Simulation summary

Formula, Functional, Remark, Reaction energy with each species adsorbed separately [eV]
elementary step AlH2* + * → AlH* + H* on Ru(0001), rev-vdW-DF2, this method puts whole depositions too far uphill, -0.13
N(CH3)2(a) + NH3(a) → HN(CH3)2(a) + NH2(a) on a Mo(321) surface, optB88-vdW//rev-vdW-DF2, not checked against measurements, -0.10